compound	space group	case	method	energy relative to the R3 order with 100% unlike pairs [meV/atom]
lithium scandium bismuth oxide (LiSc2BiO6)	R3, rhombohedral	ordered R3 structure with 25% unlike-atom pairs	MACE-MPA-0 (machine-learned potential)	-6.329